tetragonal CaCl$_{6}$Cs$_{2}$Sn (P4) | HSE06 hybrid DFT | computed E$_{g}$: 3.34 eV